Computed values

We ran DFT-r2SCAN on the (010) surface of Mg3LaY2Ir3 (Amm2) (12.5 Å film) and found that its work function is 2.99 eV.

When orthorhombic LaCo₂Ga₅(100) (Immm, No. 71) (film thickness 6.0 Å) is calculated with DFT-PBEsol, the work function is 4.07 eV.

When orthorhombic Y₂RhNiAl(100) (Imm2, No. 44) (film thickness 4.1 Å) is calculated with DFT (LDA), the work function is 2.87 eV.

We ran rVV10 on an ultrathin sheet of monoclinic PtSn₂V₂Se₁₀ (Cm, No. 8) (1 ML) (remark: not the ground state; doubtful) and found that its work function is 5.64 eV.